Compound; Space group; System; Functional; Theoretical minimum direct band gap [eV]
HgZnS2; Cm; -1.5% biaxial strain in the (010) plane; PBE0@PBE; 2.244